DFT results

[LC-ωPBE-D3(BJ)/SMD//B3LYP-D4 with no outer waters and a literature proton hydration energy] the aqueous equilibrium [SbCl2(OH)2]⁻ + H2O ⇌ [SbCl2(OH)3]²⁻ + H⁺ (remark: the same calculation in ωB97M-V/SMD missed its lab check; the method's mean absolute error on like measurements is 4.1 log units): −log K_a at 25 °C = 13.2
[LAK on r2SCAN geometries] amorphous indium gallium oxide with an atomic In:Ga ratio of 2:1, O atom (bonded to 3 In; 3.08 Å from the defect) at an O vacancy holding one H (charge +1; as H on metal; the missing O was bonded to 1 In and 2 Ga; nearest metals Ga at 2.1 Å, Ga at 2.5 Å, In at 3.1 Å, Ga at 3.2 Å and Ga at 3.6 Å) (remark: such values missed their lab check; a learned potential made the glass): nuclear quadrupole coupling constant C_Q of ¹⁷O = -2.12 MHz
[r2SCAN-D4//ωB97X-D3(BJ)] dissociative electron capture by gaseous GeH3I to give GeH2I⁻ and atomic hydrogen (remark: not checked against measurements): thermodynamic threshold (T = 0 K) = 0.86 eV
[r²SCAN] amorphous In2O3, In atom (bonded to 7 O; 3.97 Å from the defect) at an O vacancy holding one H (charge +1; as H on metal; the missing O was bonded to 3 In; nearest metals In at 1.6 Å, In at 2.2 Å, In at 2.4 Å, In at 3.1 Å and In at 3.8 Å) (remark: not checked against measurements; a learned potential made the glass; includes a lasting rearrangement of the glass; without the cell's charged background, about 0.2 eV higher per unit of positive charge; with the core hole its sign may differ): initial-state contribution to the In 1s binding energy shift from the average over In atoms in the defect-free film = 0.26 eV, In 1s binding energy shift without final-state effects, relative to the same atom in the absence of the defect = 0.07 eV
[optB86b-vdW] 4-layer MoSe2 with AbA BcB CbC BaB stacking, sites lettered from the bottom, anions in capitals (remark: not checked against measurements): difference in mean electrostatic potential at the atomic sites (layer 2 minus layer 1, counted from the bottom) = -41.4 mV, difference in mean electrostatic potential at the atomic sites (layer 3 minus layer 2, counted from the bottom) = -2.4 mV, difference in mean electrostatic potential at the atomic sites (layer 4 minus layer 3, counted from the bottom) = -58.6 mV
[PBE0-D3(BJ)//ωB97X-D3(BJ)] gas-phase oxidative addition Rh(C2H4)Cp + H2O → RhH(C2H4)Cp(OH) (remark: the same calculation in ωB97M-V missed its lab check on activation energies): enthalpy of the singlet transition state relative to the separated reactants at 298 K = 29.7 kJ/mol
[RPBE//rev-vdW-DF2] the reaction CHCHCO* → CCHCO* + H* on Co(0001) (remark: not checked against measurements): reaction energy for separately adsorbed reactants and products = 0.10 eV
[HSE] alpha-quartz silica (P3_221, trigonal), As incorporated on the Si sublattice paired with P incorporated on the Si sublattice, charge +1, spin 1/2, about C1 symmetry, nucleus: O with 1 Si at 1.64 Å and 1 As at 1.72 Å, 1.72 Å from the atom with the most spin (remark: this charge is never the stable one): principal component of A(¹⁷O) with the smallest absolute value = -58.2 MHz, ¹⁷O principal hyperfine coupling constant (middle by magnitude) = -58.6 MHz, largest-magnitude principal value of the ¹⁷O hyperfine tensor = -80.5 MHz, core-polarization contribution to the ¹⁷O isotropic hyperfine coupling constant = 3.95 MHz
[r2SCAN+rVV10] gadolinium-doped Hf0.25Zr0.75O2 in the polar Pca2_1 phase, Gd on 12.5% of cation sites with compensating V_O on 3.12% of O sites, stress-free, one quasi-random Zr21Hf7Gd4O62 cell (remark: the polar phase is strongly distorted; a more distorted form of the stress-free polar phase is lower): cell volume per cation = 34.48 Å3, ⟨δ_polar⟩ of the anions from fluorite sites = 0.181 Å
[HISS] H_i defect in amorphous In-Ga-Zn oxide, cation ratio In:Ga:Zn = 10:1:1, 177-atom sample no. 4 (remark: a learned potential made the glass; not checked against measurements): position of the (+1/-1) defect level below the bottom of the conduction band (energetically most favourable site for each charge, hydride centres only at -1) = -0.74 eV, depth of the thermodynamic transition level ε(+1/-1) below the CBM, using the most stable site for each charge = -0.71 eV
[LAK ΔSCF on r2SCAN geometries] low-density a-InGaZnO4 (ρ = 5.24 g/cm³), Ga atom (neighbours O at 1.82, 1.84 and 1.90 Å; H at 1.56 Å; nearest metal Zn at 3.09 Å; 1.56 Å from the defect) at interstitial H (charge -1; as H on metal; nearest metals Ga at 1.6 Å, Zn at 3.1 Å, Zn at 3.2 Å, Ga at 3.2 Å and Zn at 3.3 Å) (remark: not checked against measurements; a learned potential made the glass; usually not the lowest form at this charge; without the cell's charged background, about 0.2 eV higher per unit of positive charge): Ga 2p BE shift vs. mean Ga BE of the defect-free film = -0.59 eV
[GGA-PBEsol] LiPtGa2 (Fm-3m, cubic) (remark: not checked against measurements): ballistic conductance per unit area across the (001) plane = 0.683 ×10¹⁵ S/m², ballistic conductance per unit area across the (110) plane = 0.669 ×10¹⁵ S/m², ballistic conductance per unit area across the (111) plane = 0.692 ×10¹⁵ S/m², average Sharvin conductance per unit area over all plane orientations = 0.681 ×10¹⁵ S/m²
[RPBE//r2SCAN+rVV10] OH/H2O-terminated AlN(0001) (3:1 ratio, all topmost Al sites occupied), etch step *Al + *OH + HBr(g) → *Al-Br + H2O(g) (HBr turning OH into H2O), 1.00 nm² cell (remark: not checked against measurements; a higher saddle may lie on the way; other bonds change too; the polar slab has an unscreened field; the saddle covers only a later part of the step; the saddle covers only part of the step; the saddle may be that of another motion; the surface is metastable, as it has a lower form): transition-state energy relative to the adsorbed products = -0.32 eV
[transition-state theory on rev-vdW-DF2//r2SCAN+rVV10] W (110), bare, bis(ethylcyclopentadienyl)ruthenium adsorbed on a full inhibitor layer of acetylacetone (enol) (bound by Hacac → C5H7O2* + ½ H2; 2.7 per nm²), less one molecule per cell,, 1.48 nm² cell, gas at 10 Pa (remark: not checked against measurements; with estimated vibrations): base-10 logarithm of the equilibrium fractional coverage of the intact adsorbate at 250 °C, without reactions = -0.5
[PBE0-D3(BJ)] gas-phase reaction MnCp(CO)2(PH3) → MnCp(CO)(PH3) + CO (remark: this method missed its lab check): ΔH_diss(298 K) of the bond = 191.9 kJ/mol, entropy of reaction, ΔS_rxn (T = 298 K, P = 1 bar) = 178 J/(mol K)
[rev-vdW-DF2] Ir(EtCp)(cod) adsorbed on Ir(111) precovered with 1.2 (EtCp) per nm², 1.61 nm² cell, cod: 1,5-cyclooctadiene (remark: this method missed its lab check on clean surfaces): binding energy to the surface (negative if bound) = -1.33 eV
[LAK ΔSCF on r2SCAN geometries] amorphous oxide with a metal composition of In:Ga:Zn = 1:3:6, O atom (of a hydroxyl; neighbours Ga at 1.97 Å (which has 4 O), Zn at 2.09 Å (4 O), In at 2.52 Å (4 O); H at 0.999 Å; 1.0 Å from the defect) at interstitial H (charge -1; as a hydroxyl; nearest metals Ga at 2.4 Å, Zn at 2.6 Å, In at 2.7 Å, In at 2.7 Å and Zn at 3.0 Å) (remark: a learned potential made the glass; metals trap two of the electrons, and in HSE06 such forms are almost never as stable as charge +1; without the cell's charged background, about 0.2 eV higher per unit of positive charge): O 1s BE shift vs. mean O BE of the defect-free film = 1.49 eV
[HSE06-D3(BJ)//r2SCAN+rVV10] YF3 (010), reaction Y* + F* + HNMe2(g) → Y(NMe2)* + HF(g) at a top Y atom (originally bonded to 8 F), 1.66 nm² cell (remark: not checked against measurements): reaction energy of ligand uptake = 1.35 eV
[HISS] monoclinic zirconia (P2_1/c, monoclinic), Si incorporated on the Zr sublattice, net spin 0 μB at charge 0 and 1 μB at charge -1, in a metastable form at charge -1: generalised configuration coordinate offset ΔQ between the 0 and -1 charge states = 1.92 amu^½ Å, maximum atomic displacement between charge states 0 and -1 = 0.23 Å
[DD-r2SCAN] beta-silicon nitride, Se incorporated on the N sublattice, on the N site with 3 Si neighbours at a mean 1.74 Å, net spin 0 μB at charge +1 and 1 μB at charge 0, in a metastable form at charge 0 (remark: one charge is never the lowest (negative U)): (+1/0) CTL above the VBM = 5.11 eV, (+1/0) CTL below the CBM = 1.84 eV
[transition-state theory on r2SCAN+rVV10] Mo (110), bare, reaction Mo(NtBu)2(NMe2)2 → Mo(NtBu)(NMe2)2* + NtBu* (Mo(NtBu)2(NMe2)2 = bis(tert-butylimido)bis(dimethylamido)molybdenum) at a full inhibitor layer of acetic acid (bound by AcOH → C2H3O* + O* + ½ H2; 3.9 per nm²), 1.54 nm² cell, gas at 10 Pa (remark: not checked against measurements; an unconfirmed saddle; the inhibitors move aside, over an unknown barrier; the product can fall back, so it assumes a further step that takes 1 s; with estimated vibrations): log10 of net reaction events per site per second at 150 °C, disregarding competing reactions = -11.5, log10 of net reaction events per site per second at 250 °C, disregarding competing reactions = -10.6, log10 of net reaction events per site per second at 350 °C, disregarding competing reactions = -11.4
[one-shot HSE06 on r2SCAN+rVV10 orbitals and geometries] Pca2_1 Hf0.5Zr0.5O2 (101) slab in vacuum (8 cation layers), polar axis c, Hf and Zr in alternate planes, with 2 H2O taken up on each face and 1 × (H⁺ taken off on the positive face and H⁺ added on the negative face) per 37 Å² cell (remark: not checked against measurements; sensitive to the arrangement of H; the k-mesh can miss a band edge): electron affinity from the bulk CBM at the positive polar surface = 1.81 eV, electron affinity (EA) based on the bulk conduction band edge, on the face with negative polarisation charge = 0.54 eV
[r2SCAN ΔSCF] amorphous oxide with a metal composition of In:Ga:Zn = 1:1:2, O atom (neighbours Zn at 1.83 Å (which has 3 O), Zn at 1.92 Å (4 O), In at 2.10 Å (4 O); 3.96 Å from the defect) at an O vacancy holding one H (charge -1; as H on metal; the missing O was bonded to 3 In and 1 Zn; nearest metals Zn at 1.9 Å, In at 2.2 Å, In at 2.6 Å, In at 3.1 Å and Zn at 3.7 Å) (remark: not checked against measurements; a learned potential made the glass; metals trap two of the electrons, and in HSE06 such forms are almost never as stable as charge +1; includes a lasting rearrangement of the glass; without the cell's charged background, about 0.2 eV higher per unit of positive charge): O 1s BE shift vs. mean O BE of the defect-free film = -0.98 eV
[B2GP-PLYP-D3(BJ)//ωB97X-D3(BJ)] gas-phase dissociative ionization e⁻ + HiPr-amd → iPr-amd⁺ (rearranged) + H + 2 e⁻, parent molecule: N,N'-diisopropylacetamidine (remark: this method's mean absolute error is over its lab check's limit): thermodynamic threshold (T = 0 K) = 9.48 eV
[r2SCAN+rVV10] amorphous Al2O3 surface bearing 7.2 OH groups per nm², reaction MoCl5 → MoCl4* + Cl* at a full inhibitor layer of ethanol (bound by EtOH + OH* → C2H5O* + H2O; 5.4 per nm²), 1.11 nm² cell (remark: not checked against measurements; one patch of a glass that a learned potential made; the slab has a lower form; the top may be a constrained point on the way into the layer): E_TS − E(separated reactants) = 0.20 eV, ΔE_TS, inhibited minus uninhibited surface, each at its best site = 1.96 eV
[LAK on r2SCAN geometries] 3C-SiC (F-43m) with Sb on 0.926% of the C sites (4.5×10²⁰ cm⁻³), periodic array of neutral dopants, at the undoped r2SCAN lattice, no spin-orbit coupling (remark: the same calculation in HSE06 missed its lab check): E_F relative to the VB edge = 2.118 eV, electron conductivity effective mass = 0.335 m₀, plasma energy E_p without background dielectric screening = 1.36 eV
[PBEsol with a finer k-mesh on r2SCAN+rVV10 geometries] capacitor stack at 0 V (film: wurtzite AlN (0001), both electrodes: Zr-terminated ZrB2 (0001)), 8 cation planes thick, AlB2-type ZrB2 strained to fit the film, abrupt single-domain model (remark: the same calculation in r2SCAN+rVV10 missed its lab check; includes any change in the interface's bonding): switching-induced shift of the electron injection barrier (P away from minus toward the electrode) = -2.08 eV
[RPBE + transition-state theory with a kT/h prefactor] a C dangling bond (backed by three Si, a C adatom on the hollow site) near the interface of SiO2 on the polar faces of 4H-SiC (model 4), 0.5 Å into the amorphous SiO2 from interface 1, the Si face, (0001), of 4H-SiC against SiO2, total charge 0, reaction: C• + H2 → C-H + H (remark: one path at one site in one model; the released atom ends up bonded, not free; the same calculation in HSE06 missed its lab check): log10 of the ZPE-corrected forward rate constant in s⁻¹ at 125 °C = 9.0, log10 of the ZPE-corrected forward rate constant in s⁻¹ at 400 °C = 10.8, log10 of the ZPE-corrected reverse rate constant in s⁻¹ at 125 °C = -14.2, log10 of the ZPE-corrected reverse rate constant in s⁻¹ at 400 °C = -2.9
[HSE06 + Boltzmann transport with a constant mean free path] HfCuSi (Pnma), r2SCAN structure, axes b < a < c (remark: not checked against measurements): orbital magnetoresistance with the field perpendicular to the current (three-axis average, field × mean free path = 100 T nm) = 1.5 %, orbital magnetoresistance with the field perpendicular to the current (three-axis average, field × mean free path = 1000 T nm) = 46 %, orbital contribution to the longitudinal magnetoresistance at Bλ = 100 T nm, averaged over x, y and z = 0.98 %, orbital contribution to the longitudinal magnetoresistance at Bλ = 1000 T nm, averaged over x, y and z = 27 %
[rev-vdW-DF2] the reaction SiClF* → SiCl* + F* on Si-terminated C49-TiSi2(021) (axes a < c < b): F-Si bond length in the transition state (breaking bond) = 2.06 Å, magnitude of the imaginary frequency at the transition state in the rigid-slab approximation = 197 1/cm, net adsorbate charge at the transition state from Bader analysis = -0.69 e, ZPE correction to the forward barrier = -0.04 eV
[r2SCAN+rVV10 on rescaled rev-vdW-DF2 geometries] Sb in place of one Ru atom 0.7 Å below the Ru(10-10) surface, Sb relaxes off the site (remark: the same calculation in rev-vdW-DF2 missed its lab check on pure metals): substitution energy of Sb for Ru (Sb referenced to gas-phase SbH3 minus 3/2 H2, Ru to solid Ru) = -3.12 eV, energy of the impurity at this site relative to the same kind of site 4.6 Å deep (negative means more stable here) = -2.68 eV
[r2SCAN+rVV10] carbon-doped oxide (SiCOH) with one CH3 for every three Si (amorphous Si30C10O55H30 model), one H2O molecule, at one cell's bottleneck, in a ring of 13 Si and 13 O atoms, centred 1.35 Å from the nearest atom of the undisturbed glass, closest contact H to O 1.80 Å, at the transition state (remark: the glass is a bond-switching model; one of the path's saddles is unconfirmed, so the barrier may be too low; a lower path may be missing): maximum guest harmonic frequency in the frozen-host approximation = 3800 1/cm, rigid-host harmonic frequency ω of guest mode 2 (in descending order of frequency) = 3690 1/cm, harmonic vibrational frequency of the guest's 3rd highest mode with the glass atoms frozen = 1640 1/cm, 4th largest harmonic wavenumber of the guest species with the host immobilized = 580 1/cm, 5th largest harmonic wavenumber of the guest species with the host immobilized = 380 1/cm, 6th largest harmonic wavenumber of the guest species with the host immobilized = 240 1/cm